DFT results

When a neutral Sr vacancy defect (Vac_Sr) in SnHfSr₂O₆ (#14) (40-atom simulation cell, with respect to the elemental phases) is calculated with GGA-PBEsol, the formation enthalpy is 9.29 eV. We ran HSE on a neutral Au interstitial in Y2Au2Sn (P42/mnm) (40-atom cell, from the pure elements) (remark: doubtful: it includes the strain energy of another functional's geometry) and found that its formation enthalpy is 0.24 eV. When a neutral P antisite on the Al site (P_Al) (site 2 of 3) in Al₃In₃PAs₅ (#146) (24-atom simulation cell, with respect to the elemental phases) is calculated with GGA-PBEsol, the formation enthalpy is 2.41 eV. We ran HSE on a neutral Na antisite on the Bi site (Na_Bi) in BiAcNa₂Se₄ (#10) (32-atom simulation cell, with respect to the elemental phases) (remark: doubtful: it includes the strain energy of another functional's geometry) and found that its formation enthalpy is 1.39 eV. We ran HSE on a neutral Si antisite on the Ti site (Si_Ti) in TiSi₄C₅ (#44) (50-atom simulation cell, with respect to the elemental phases) and found that its formation enthalpy is -0.59 eV. We ran SCAN+rVV10 on neutral H in an interstitial position (Hᵢ) in GaScY₂N₄ (#12) (32-atom simulation cell, with respect to the elemental phases) (remark: doubtful: it includes the strain energy of another functional's geometry) and found that its formation enthalpy is 0.40 eV. We ran r²SCAN+D3(BJ)-ATM on a neutral O vacancy defect (Vac_O) (6-fold site) in ZnCaO₂ (#62) (32-atom simulation cell, with respect to the elemental phases) (remark: doubtful: it includes the strain energy of another functional's geometry) and found that its formation enthalpy is 5.25 eV. When a neutral Zn interstitial (Znᵢ) in In₅Zn₂Zr₄ (#10) (33-atom simulation cell, with respect to the elemental phases) is calculated with PET-OMAD-S (machine-learned potential), the formation enthalpy is 0.86 eV. We ran r²SCAN+SOC on a neutral Mg antisite on the Pt site (Mg_Pt) in GaPt₂Mg (#123) (32-atom simulation cell, with respect to the elemental phases) (remark: doubtful: it includes the strain energy of another functional's geometry) and found that its formation enthalpy is 1.36 eV. We ran HSE on a neutral Ni vacancy defect (Vac_Ni) in InNi₂Y (#194) (32-atom simulation cell, with respect to the elemental phases) (remark: doubtful: it includes the strain energy of another functional's geometry) and found that its formation enthalpy is 0.71 eV. When a neutral Ru vacancy defect (Vac_Ru) in Zn₂Ru₂CaB (#123) (24-atom simulation cell, with respect to the elemental phases) is calculated with r²SCAN, the formation enthalpy is 2.12 eV. We ran vdW-DF on a neutral Ti vacancy defect (Vac_Ti) in TaTi₂Ge₂ (#127) (30-atom simulation cell, with respect to the elemental phases) (remark: doubtful: it includes the strain energy of another functional's geometry) and found that its formation enthalpy is 2.39 eV. We ran r²SCAN+SOC on a neutral Cd antisite on the Hg site (Cd_Hg) in HgCd₃Te₄ (#25) (32-atom simulation cell, with respect to the elemental phases) (remark: doubtful: it includes the strain energy of another functional's geometry) and found that its formation enthalpy is -0.68 eV. When a neutral As antisite on the Se site (As_Se) (site 1 of 2) in Y₄SbAsSe₂ (#10) (32-atom simulation cell, with respect to the elemental phases) is calculated with r²SCAN, the formation enthalpy is 0.40 eV. We ran MS2 on a neutral P antisite on the As site (P_As) (site 4 of 4) in Ga₆InP₃As₄ (#1) (28-atom simulation cell, with respect to the elemental phases) (remark: doubtful: it includes the strain energy of another functional's geometry) and found that its formation enthalpy is -0.13 eV. When a neutral C-on-Ge antisite (site 3 of 6) in Ge6Si5C3 (Cm) (28-atom cell, from the pure elements) is calculated with GGA-PBEsol, the formation enthalpy is 1.38 eV. We ran GGA-PBEsol on a neutral La vacancy defect (Vac_La) (13-fold site) in Zn₄PtRhLa₂ (#38) (32-atom simulation cell, with respect to the elemental phases) (remark: doubtful: it relaxed to a cell whose proportions differ from the given one's by over 8%) and found that its formation enthalpy is 3.08 eV. When a neutral Se vacancy defect (Vac_Se) (site 3 of 3) in Hg₂Cd₂SSe₃ (#6) (32-atom simulation cell, with respect to the elemental phases) is calculated with OFR2 (remark: doubtful: it includes the strain energy of another functional's geometry), the formation enthalpy is 2.04 eV. When a neutral N vacancy defect (Vac_N) (site 3 of 3) in Ti₇HfN₄ (#44) (36-atom simulation cell, with respect to the elemental phases) is calculated with GGA-PBEsol, the formation enthalpy is 4.60 eV. When a neutral Si vacancy defect (Vac_Si) in AlAgSiTe₄ (#82) (35-atom simulation cell, with respect to the elemental phases) is calculated with PET-OMat-S (machine-learned potential), the formation enthalpy is 2.19 eV. We ran r²SCAN+rVV10+SOC on a neutral Sn vacancy defect (Vac_Sn) (site 1 of 2) in Sn₂PbS₃ (#2) (36-atom simulation cell, with respect to the elemental phases) (remark: doubtful: it includes the strain energy of another functional's geometry) and found that its formation enthalpy is 2.30 eV. We ran r²SCAN+D3(BJ)-ATM+SOC on a neutral In vacancy in Cu3In2 (P-3m1) (45-atom cell, Cu-rich) (remark: doubtful) and found that its formation enthalpy is 1.33 eV. When a neutral Sb antisite on the In site (Sb_In) in Al₃InP₂Sb₂ (#156) (32-atom simulation cell, with respect to the elemental phases) is calculated with r²SCAN, the formation enthalpy is 2.29 eV. When a neutral Ge antisite on the Si site (Ge_Si) (3-fold site) in Si₆C₅Ge (#21) (72-atom simulation cell, with respect to the elemental phases) is calculated with PET-MAD-S 1.6 (machine-learned potential), the formation enthalpy is 1.05 eV. We ran r²SCAN on a neutral He interstitial in BaInVF6 (P3m1) (27-atom cell, from the pure elements) and found that its formation enthalpy is 0.73 eV. When a neutral Bi-on-Sb antisite in In2SbBi (P-4m2) (32-atom cell, from the pure elements) is calculated with r²SCAN, the formation enthalpy is 0.32 eV. We ran vdW-DF2 on a neutral Co vacancy in Co3Ni (P63/mmc) (24-atom cell, Co-rich) (remark: doubtful: it includes the strain energy of another functional's geometry) and found that its formation enthalpy is 0.87 eV. When a neutral Pb vacancy defect (Vac_Pb) (site 2 of 6) in Pb₂SSe (#8) (36-atom simulation cell, with respect to the elemental phases) is calculated with r²SCAN+SOC (remark: doubtful: it includes the strain energy of another functional's geometry), the formation enthalpy is 2.23 eV. When a neutral Y interstitial (Yᵢ) in BiPd₁₂Y₃ (#123) (32-atom simulation cell, with respect to the elemental phases) is calculated with r²SCAN (remark: doubtful), the formation enthalpy is 4.28 eV. When a neutral Sc vacancy defect (Vac_Sc) (next to 1 C and 2 N) in Sc₄CN (#10) (24-atom simulation cell, with respect to the elemental phases) is calculated with r²SCAN+D3(BJ), the formation enthalpy is 3.30 eV. We ran PET-OMat-S (machine-learned potential) on a neutral Zn vacancy defect (Vac_Zn) in ZnNiCoTi (#216) (32-atom simulation cell, with respect to the elemental phases) and found that its formation enthalpy is 2.26 eV. We ran HSE on a neutral Li vacancy defect (Vac_Li) in LiHSe (#9) (72-atom simulation cell, with respect to the elemental phases) (remark: doubtful: it includes the strain energy of another functional's geometry) and found that its formation enthalpy is 3.97 eV.